Computed values

DFT (PBE) predicts that YPd3N2I2 in Cc, No. 9 ((001) biaxial strain, ε = -4.5%) has an average volume per atom of 22 Å^3/atom.